DFT results

DD-r2SCAN gives a magnesium-on-silicon substitution paired with a hydrogen interstitial defect in alpha-quartz SiO2 (P3221) (spin-polarized, total moment 1 μB at charge state 0 and 0 μB at charge state -1) (remark: from an extrapolated curve; such barriers missed their lab check, and real ones can be far lower) an Eb,p (classical, CC diagram, q = -1 before capture) of 0.97 eV.
HISS predicts that an antimony-on-nitrogen substitution in β-Si3N4 (P63/m) (nitrogen site having 3 silicon neighbours, mean distance 1.74 Å, excess of spin-up over spin-down worth 0 μB at charge -2 and 1 μB at charge -3) (remark: it has rearranged away from the named sites; one charge is never the lowest (negative U); such barriers missed their lab check, and real ones can be far lower) has a classical electron-capture energy barrier from the crossing of the configuration-coordinate curves, initial charge -2 of 0.06 eV and a Marcus barrier height for electron trapping at the defect with charge -2 of 0.06 eV.
r²SCAN gives a phosphorus vacancy in ZB InP (spin-polarized, total moment 1 μB at charge state 0 and 0 μB at charge state -1) (remark: one charge is never the lowest (negative U); such barriers missed their lab check, and real ones can be far lower) a classical electron-capture energy barrier from the crossing of the configuration-coordinate curves, initial charge 0 of 0.00 eV, a Marcus barrier height for electron trapping at the defect with charge 0 of 0.00 eV and a Marcus-theory energy barrier to hole capture, initial charge -1 of 0.09 eV.
r²SCAN predicts that a boron substitutional paired with an indium substitutional in diamond cubic Si (spin-polarized, total moment 1 μB at charge state -1 and 0 μB at charge state -2) (remark: the pair isn't bound at some charges; such barriers missed their lab check, and real ones can be far lower) has a classical electron-capture energy barrier from the crossing of the configuration-coordinate curves, initial charge -1 of 0.05 eV, a Marcus barrier height for electron trapping at the defect with charge -1 of 0.11 eV and a Marcus-theory energy barrier to hole capture, initial charge -2 of 0.33 eV.
HSE06 predicts that F on N's site next to a vacancy of Ga in wurtzite GaN (P63mc) (net spin 1 μB at charge 0 and 0 μB at charge -1) (remark: such barriers missed their lab check, and real ones can be far lower) has a classical electron-capture energy barrier from the crossing of the configuration-coordinate curves, initial charge 0 of 0.38 eV, a Marcus barrier height for electron trapping at the defect with charge 0 of 0.49 eV and a Marcus-theory energy barrier to hole capture, initial charge -1 of 0.36 eV.
DD-r2SCAN predicts that a carbon interstitial defect in wurtzite AlN (spin-polarized, total moment 1 μB at charge state +1 and 2 μB at charge state 0) (remark: the spin is unsure; from an extrapolated curve; such barriers missed their lab check, and real ones can be far lower) has an Eb,p (classical, CC diagram, q = 0 before capture) of 1.13 eV.
HSE06 predicts that an iridium interstitial defect in monoclinic HfO2 (P21/c) (spin-polarized, total moment 1 μB at charge state +2 and 0 μB at charge state +1) (remark: the host also self-traps holes; from an extrapolated curve; such barriers missed their lab check, and real ones can be far lower) has an Eb,p (classical, CC diagram, q = +1 before capture) of 0.61 eV.
HSE06 gives a chromium-on-aluminum substitution in alpha-Al2O3 (spin-polarized, total moment 1 μB at charge state +2 and 2 μB at charge state +1) (remark: such barriers missed their lab check, and real ones can be far lower) an Eb,p (classical, CC diagram, q = +1 before capture) of 0.19 eV and a Marcus-theory energy barrier to hole capture, initial charge +1 of 0.19 eV.
DD-r2SCAN predicts that a nitrogen-on-oxygen substitution in monoclinic Ga2O3 (O site type: 4 × Ga at mean 2.01 Å, spin polarization 1 μB at q = 0 and 0 μB at q = -1, metastable minimum used for q = 0) (remark: the host also self-traps holes; from an extrapolated curve; such barriers missed their lab check, and real ones can be far lower) has an Eb,p (classical, CC diagram, q = -1 before capture) of 0.46 eV.
r²SCAN predicts that Mn on Si's site in zinc-blende SiGe (F-43m) (an ordered alloy, net spin 3 μB at charge 0 and 4 μB at charge -1) (remark: may be a broken-symmetry spin state; from an extrapolated curve; such barriers missed their lab check, and real ones can be far lower) has a classical electron-capture energy barrier from the crossing of the configuration-coordinate curves, initial charge 0 of 0.63 eV and an Eb,p (classical, CC diagram, q = -1 before capture) of 1.00 eV.
HSE06 gives a mercury-on-zirconium substitution in monoclinic ZrO2 (spin magnetic moments of 0 and 1 μB in charge states 0 and -1, respectively, metastable in charge state 0) (remark: a lower electronic state was found; one charge is never the lowest (negative U); such barriers missed their lab check, and real ones can be far lower) a classical electron-capture energy barrier from the crossing of the configuration-coordinate curves, initial charge 0 of 1.93 eV and a Marcus barrier height for electron trapping at the defect with charge 0 of 2.49 eV.
HISS gives F on C's site in 4H-SiC (P63mc) (on the quasi-cubic site of C, net spin 1 μB at charge +2 and 0 μB at charge +1) (remark: one charge is never the lowest (negative U); from an extrapolated curve; such barriers missed their lab check, and real ones can be far lower) an Eb,p (classical, CC diagram, q = +1 before capture) of 0.01 eV.
HSE06 gives an oxygen vacancy in A-type La2O3 (O site type: 6 × La at mean 2.73 Å, spin polarization 0 μB at q = +2 and 1 μB at q = +1, metastable minimum used for q = +2) (remark: from an extrapolated curve; such barriers missed their lab check, and real ones can be far lower) a classical electron-capture energy barrier from the crossing of the configuration-coordinate curves, initial charge +2 of 0.27 eV.
DD-r2SCAN gives a vacancy of O in bixbyite In2O3 (Ia-3) (net spin 0 μB at charge +2 and 1 μB at charge +1) (remark: from an extrapolated curve; such barriers missed their lab check, and real ones can be far lower) a classical electron-capture energy barrier from the crossing of the configuration-coordinate curves, initial charge +2 of 0.01 eV and a Marcus barrier height for electron trapping at the defect with charge +2 of 0.02 eV.
r²SCAN predicts that W on Ga's site in InGaZnO4 (P2/m) (with its cations ordered, net spin 0 μB at charge +3 and 1 μB at charge +2) (remark: from an extrapolated curve; such barriers missed their lab check, and real ones can be far lower) has a classical electron-capture energy barrier from the crossing of the configuration-coordinate curves, initial charge +3 of 0.09 eV, a Marcus barrier height for electron trapping at the defect with charge +3 of 0.09 eV and a Marcus-theory energy barrier to hole capture, initial charge +2 of 0.08 eV.
DD-r2SCAN predicts that a manganese substitutional in diamond-cubic Ge (Fd-3m) (spin-polarized, total moment 4 μB at charge state -1 and 5 μB at charge state -2) (remark: such barriers missed their lab check, and real ones can be far lower) has a classical electron-capture energy barrier from the crossing of the configuration-coordinate curves, initial charge -1 of 0.20 eV, a Marcus barrier height for electron trapping at the defect with charge -1 of 0.28 eV and a Marcus-theory energy barrier to hole capture, initial charge -2 of 0.64 eV.
HSE06 predicts that a zirconium vacancy in ordered Hf0.5Zr0.5O2 (Pc) (spin-polarized, total moment 1 μB at charge state -1 and 0 μB at charge state -2) (remark: the carrier changes its orbital on the way; the host also self-traps holes; from an extrapolated curve; such barriers missed their lab check, and real ones can be far lower) has an Eb,p (classical, CC diagram, q = -2 before capture) of 0.02 eV.
r²SCAN gives an iridium-on-gallium substitution in CuAu-type In0.5Ga0.5As (spin-polarized, total moment 1 μB at charge state +1 and 2 μB at charge state 0) (remark: the spin is unsure; one charge would lose its carrier to a band; from an extrapolated curve; such barriers missed their lab check, and real ones can be far lower) an Eb,p (classical, CC diagram, q = 0 before capture) of 0.10 eV.
DD-r2SCAN predicts that a gallium vacancy in zinc blende GaAs (F-43m) (spin-polarized, total moment 1 μB at charge state -2 and 0 μB at charge state -3) (remark: such barriers missed their lab check, and real ones can be far lower) has a classical electron-capture energy barrier from the crossing of the configuration-coordinate curves, initial charge -2 of 0.09 eV.